HSE06+D3(BJ) gives PtV₂S₂Se₄ (space group C2/m) (remark: doubtful: it includes the strain energy of another functional's geometry) a ΔEf of -0.70 eV per atom. r2SCAN+D3(BJ) gives TiReS₃Se (space group R3m) an average DOS within approximately ±0.2 eV of the Fermi level of 0.492 states/eV per atom, a spin polarization near the Fermi level of 60.61 %, a VRH shear modulus G of 24.97 GPa, a Hill Young's modulus EH of 65.24 GPa, a C11 of 141.7 GPa and a C12 of 95.79 GPa. HSE06 hybrid DFT gives CuGa₄AlTe₈ (space group P-42m) (uniaxial strain ε = -3% along [001]) an E_onset (α = 10 μm⁻¹) of 2.305 eV, an optical reflectivity at a wavelength of 589 nm of 28.81 %, a 589 nm refractive index of 3.274, a k at 589 nm of 0.355, a 193 nm refractive index of 1.861 and a k at 193 nm of 2.350. r2SCAN meta-GGA gives Mg₂MnIBr₅ (space group Cm) (alternating spin-up and spin-down (001) planes) a max. atomic spin moment ms of 4.594 μB.